DFT results

At the DFT-r2SCAN level, the In 3d photoelectron line of ε-InSe in P-6m2, no. 187 (reference: indium, in space group 139) shows a core-level binding energy referenced to the VBM of 444.45 eV, a XPS chemical shift of 0.55 eV, an initial-state core-level shift of -0.23 eV and a final-state screening contribution to the chemical shift of 0.78 eV.
At the DFT-r2SCAN level, the B 1s core level of MgB4 in Pnma (reference: ZrB2, in space group 191) shows a core-level binding energy referenced to the VBM of 188.18 eV, a XPS chemical shift of 0.28 eV, an initial-state core-level shift of -0.12 eV and a final-state screening contribution to the chemical shift of 0.40 eV.
According to DFT-r2SCAN, the N 1s photoelectron line of orthorhombic ZrHf2N4 in Cmcm, no. 63 (reference: TiN, in space group 225) has a core-level binding energy referenced to the VBM of 395.21 eV, a XPS chemical shift of -1.96 eV, an initial-state core-level shift of -2.36 eV and a final-state screening contribution to the chemical shift of 0.40 eV.
At the DFT-r2SCAN level, the Nb 3d photoelectron line of monoclinic Nb2SrO6 in C2/m, no. 12 (reference: niobium, in space group 229) shows a core-level binding energy referenced to the VBM of 204.42 eV, a XPS chemical shift of 2.12 eV, an initial-state core-level shift of 0.02 eV and a final-state screening contribution to the chemical shift of 2.10 eV.
According to DFT-HSE06, the V 2p3/2 photoelectron line of kagome-staircase V2Ni3O8 has a core-level binding energy referenced to the VBM of 514.11 eV.
According to DFT-HSE06, the Mo 3d5/2 photoelectron line of beta-MoSi2 has a core-level binding energy referenced to the VBM of 226.77 eV.
At the DFT-r2SCAN level, the Ga 2p photoelectron line of CuAu-ordered In0.5Ga0.5P (reference: gallium, in space group 64) shows a core-level binding energy referenced to the VBM of 1116.59 eV, a XPS chemical shift of 0.19 eV, an initial-state core-level shift of -0.48 eV and a final-state screening contribution to the chemical shift of 0.67 eV.
At the DFT-r2SCAN level, the O 1s photoelectron line of tetragonal ZrO2 (reference: IrO2, in space group 136) shows a core-level binding energy referenced to the VBM of 527.61 eV, a XPS chemical shift of -2.39 eV, an initial-state core-level shift of -3.85 eV and a final-state screening contribution to the chemical shift of 1.46 eV.